We ran TASK on r2SCAN geometries on zirconium-doped GaAs (F-43m) with a dopant concentration of 3.4×10²⁰ atoms/cm³ (1.56% of the gallium replaced) (regularly spaced neutral dopants, constrained to the pristine r2SCAN cell, no SO coupling) (remark: not checked against measurements) and found that its Zr contribution to the conduction band minimum is 0.0 % and its E_c(minority spin) − E_c(majority spin) is 0.005 eV.